DFT results

| crystal | symmetry | case | functional | remark | result |
|---|---|---|---|---|---|
| Ga₂AsCl | Pmn2₁ | - | revPBE+D3(BJ) | doubtful: it includes the strain energy of another functional's geometry | formation enthalpy -0.42 eV per atom |
| α-cristobalite germania | - | (0 0 1) slab, film thickness 7.2 Å | PBE+D3(BJ) | doubtful: it includes the strain energy of another functional's geometry | surface formation energy 1.51 J/m² |
| Mg₃ZnO₄ | P3m1 | (112̄0) slab, film thickness 8.2 Å | WC | - | valence band maximum below the vacuum level 5.33 eV |
| TaNbW₂ | P2/m | neutral vacancy on the niobium sublattice (V_Nb), periodic cell with 32 atoms | DFT (PBEsol) | - | near-Fermi-level density of states (DOS, window half-width ≈ 0.4 eV) 0.700 states/eV per atom |